DFT results

Calculations on Al₄CN₂O [I-42m] (at p = 9 GPa) with DFT (r2SCAN) yield a mean atomic volume of 10.3 Å³/atom. Calculations on Cs₂AgCl₇ [I4/mmm] (+2.4% uniaxial strain parallel to [001]) with MACE-MPA-0 (machine-learned potential) yield a mean atomic volume of 34.8 Å³/atom. Calculations on LiCdInSe₃ [P1] with DFT-PBEsol yield a mean atomic volume of 26.5 Å³/atom. Calculations on ScLu₂TaO₇ [Cmcm] with SevenNet-l3i5 (machine-learned potential) yield a mean atomic volume of 12.5 Å³/atom. Calculations on In4Cu4BiSb3 [P-43m] with r²SCAN-L yield a mean atomic volume of 23.0 Å³/atom. Calculations on Rb2KTlI4 [P2/m] with DFT (r2SCAN) yield a mean atomic volume of 47.4 Å³/atom. Calculations on LaIrGe [P4/nmm] with DFT-PBEsol yield a mean atomic volume of 21.3 Å³/atom. Calculations on Pt₄AgTiCu₄ [Pmmm] ((100) in-plane biaxial strain of -1.5%) with hybrid DFT (HSE06) yield a mean atomic volume of 14.0 Å³/atom.